First-principles data

rhombohedral dibismuth tritelluride (R$\bar{3}$m), gap: own, wavelength: 589, thickness: 500 by r²SCAN+D3 with independent particles and r²SCAN+D3's gap, where absorption reaches 1 per μm -> photon energy at which absorption reaches 1 per μm 0.96 eV
Cd$_{2}$(O$_{2}$)F$_{2}$ (P2$_{1}$/c) by an independent-particle absorption spectrum (r²SCAN, shifted to HSE06's gap) (remark: by direct transitions alone, 0.99 eV above the indirect gap) -> photon energy at which absorption reaches 1 per μm 3.86 eV
antimony telluride iodide (Pnma) by r²SCAN+rVV10 with independent particles and HSE06's gap, where absorption reaches 1 per μm (remark: by direct transitions alone, 0.26 eV above the indirect gap) -> photon energy at which absorption reaches 1 per μm 1.74 eV
silver orthovanadate (R3c), gap: HSE06, wavelength: 589, thickness: 500 by r²SCAN with independent particles and HSE06's gap, where absorption reaches 1 per μm (remark: by direct transitions alone, 0.41 eV above the indirect gap) -> photon energy at which absorption reaches 1 per μm 2.77 eV
InGa3SeS3 (R3m) by r²SCAN+rVV10 with independent particles and HSE06's gap, where absorption reaches 1 per μm -> photon energy at which absorption reaches 1 per μm 2.15 eV
NaYSe$_{2}$ (R$\bar{3}$m) by r²SCAN+rVV10 with independent particles and HSE06's gap, where absorption reaches 1 per μm (remark: by direct transitions alone, 1.05 eV above the indirect gap) -> photon energy at which absorption reaches 1 per μm 3.74 eV
Na$_{2}$AgAs (Cmcm) by an independent-particle absorption spectrum (r²SCAN, shifted to HSE06's gap) (remark: 0.30 eV above the gap) -> photon energy at which absorption reaches 1 per μm 1.55 eV
Pd$_{2}$TeI$_{2}$ (I4$_{1}$/amd) by an independent-particle absorption spectrum (r²SCAN+rVV10, shifted to HSE06's gap) (remark: by direct transitions alone, 0.24 eV above the indirect gap) -> photon energy at which absorption reaches 1 per μm 1.35 eV
palladium(II) selenate (C2/c) by r²SCAN+rVV10 with independent particles and HSE06's gap, where absorption reaches 1 per μm (remark: by direct transitions alone, 0.24 eV above the indirect gap) -> photon energy at which absorption reaches 1 per μm 3.50 eV
rhombohedral rubidium germanium triiodide by r²SCAN+rVV10 with independent particles and r²SCAN+rVV10's gap, where absorption reaches 1 per μm -> photon energy at which absorption reaches 1 per μm 0.92 eV
K$_{2}$NaInP$_{2}$ (Ibam) by r²SCAN+rVV10 with independent particles and r²SCAN+rVV10's gap, where absorption reaches 1 per μm -> photon energy at which absorption reaches 1 per μm 1.75 eV
gamma-gallium monoselenide by r²SCAN with independent particles and HSE06's gap, where absorption reaches 1 per μm -> photon energy at which absorption reaches 1 per μm 2.25 eV
Ba2ZnO2Br2 (C2/m), gap: HSE06, wavelength: 589, thickness: 500 by r²SCAN+rVV10 with independent particles and HSE06's gap, where absorption reaches 1 per μm (remark: by direct transitions alone, 0.08 eV above the indirect gap) -> photon energy at which absorption reaches 1 per μm 5.39 eV
LiBrO$_{3}$·H$_{2}$O (P1), gap: HSE06, wavelength: 589, thickness: 500 by r²SCAN with independent particles and HSE06's gap, where absorption reaches 1 per μm (remark: by direct transitions alone, 0.60 eV above the indirect gap) -> photon energy at which absorption reaches 1 per μm 6.01 eV
LiSiC$_{2}$ (P$\bar{3}$m1), gap: HSE06, wavelength: 589, thickness: 500 by r²SCAN with independent particles and HSE06's gap, where absorption reaches 1 per μm (remark: by direct transitions alone, 0.10 eV above the indirect gap) -> photon energy at which absorption reaches 1 per μm 2.52 eV
RuOsGe$_{3}$ (Pbcn), gap: HSE06, wavelength: 589, thickness: 500 by r²SCAN+rVV10 with independent particles and HSE06's gap, where absorption reaches 1 per μm (remark: 0.47 eV above the gap) -> photon energy at which absorption reaches 1 per μm 1.63 eV
Cs$_{3}$Au$_{3}$Sb$_{2}$ (R$\bar{3}$m) by an independent-particle absorption spectrum (r²SCAN, shifted to HSE06's gap) (remark: by direct transitions alone, 0.08 eV above the indirect gap) -> photon energy at which absorption reaches 1 per μm 1.86 eV
RbZn$_{4}$As$_{3}$ (P4/mmm) by r²SCAN+rVV10 with independent particles and r²SCAN+rVV10's gap, where absorption reaches 1 per μm -> photon energy at which absorption reaches 1 per μm 1.38 eV
SbO(AsO$_{4}$) (P2$_{1}$2$_{1}$2$_{1}$) by r²SCAN+rVV10 with independent particles and HSE06's gap, where absorption reaches 1 per μm (remark: 0.58 eV above the gap) -> photon energy at which absorption reaches 1 per μm 4.67 eV
niobium(IV) oxychloride (Pmn2$_{1}$) by r²SCAN+rVV10 with independent particles and HSE06's gap, where absorption reaches 1 per μm (remark: by direct transitions alone, 0.21 eV above the indirect gap) -> photon energy at which absorption reaches 1 per μm 2.05 eV
NaCl-type strontium monoxide by r²SCAN with independent particles and HSE06's gap, where absorption reaches 1 per μm (remark: by direct transitions alone, 0.10 eV above the indirect gap) -> photon energy at which absorption reaches 1 per μm 4.89 eV
AgInHfBr$_{6}$ (R3), gap: HSE06, wavelength: 589, thickness: 500 by r²SCAN with independent particles and HSE06's gap, where absorption reaches 1 per μm (remark: by direct transitions alone, 0.09 eV above the indirect gap) -> photon energy at which absorption reaches 1 per μm 2.98 eV
NbS$_{2}$Br$_{2}$ (C2/m) by an independent-particle absorption spectrum (r²SCAN+D4, shifted to HSE06's gap) -> photon energy at which absorption reaches 1 per μm 2.86 eV, electronic permittivity by independent particles 5.93, spread of the onset of absorption between polarisations 0.51 eV, theoretical height of the onset of absorption above the band gap 0.49 eV
tin(II) tungstate (P2$_{1}$/c) by r²SCAN+rVV10 with independent particles and HSE06's gap, where absorption reaches 1 per μm (remark: by direct transitions alone, 0.06 eV above the indirect gap) -> photon energy at which absorption reaches 1 per μm 3.27 eV
Hg$_{6}$Sb$_{2}$OF$_{12}$ (P1) by r²SCAN with independent particles and HSE06's gap, where absorption reaches 1 per μm -> photon energy at which absorption reaches 1 per μm 3.33 eV
AlWO$_{4}$ (C2/m) by r²SCAN+rVV10 with independent particles and HSE06's gap, where absorption reaches 1 per μm (remark: by direct transitions alone, 0.09 eV above the indirect gap) -> photon energy at which absorption reaches 1 per μm 2.44 eV
thorium(IV) selenide (Pnma) by an independent-particle absorption spectrum (r²SCAN+rVV10, shifted to HSE06's gap) -> photon energy at which absorption reaches 1 per μm 2.13 eV, electronic permittivity by independent particles 9.52, spread of the onset of absorption between polarisations 0.26 eV, theoretical height of the onset of absorption above the band gap 0.90 eV
NaSnN (P6$_{3}$mc) by r²SCAN with independent particles and rev-vdW-DF2's gap, where absorption reaches 1 per μm (remark: by direct transitions alone, 0.51 eV above the indirect gap) -> photon energy at which absorption reaches 1 per μm 1.44 eV
defect chalcopyrite HgAl2Se4 (I-4) by r²SCAN+rVV10 with independent particles and HSE06's gap, where absorption reaches 1 per μm -> photon energy at which absorption reaches 1 per μm 2.49 eV
Hg2Sb4O5Br4 (P21/c) by r²SCAN with independent particles and HSE06's gap, where absorption reaches 1 per μm -> photon energy at which absorption reaches 1 per μm 3.43 eV
LiSbS2 (C2/c) by r²SCAN+rVV10 with independent particles and HSE06's gap, where absorption reaches 1 per μm (remark: by direct transitions alone, 0.39 eV above the indirect gap) -> photon energy at which absorption reaches 1 per μm 1.02 eV
Rb$_{6}$(TeO$_{3}$)TeF$_{2}$ (Cm) by r²SCAN with independent particles and HSE06's gap, where absorption reaches 1 per μm -> photon energy at which absorption reaches 1 per μm 3.43 eV